| Crystal | Symmetry | Functional | Remark | Magnetic moment [μB per atom] |
|---|---|---|---|---|
| MoCo3 intermetallic | Pm-3m, no. 221 | HSE06 hybrid DFT | doubtful | 0.32 |